DFT results

According to rev-vdW-DF2, (CH3)3CNH2* on CO-precovered Rh(111), 7.9 CO nm⁻² (1.01 nm² surface supercell) has a shortest bond from adsorbate N to surface Rh of 2.16 Å, a longest C-C bond length within the adsorbate of 1.54 Å and a C-N bond length within the adsorbate of 1.51 Å.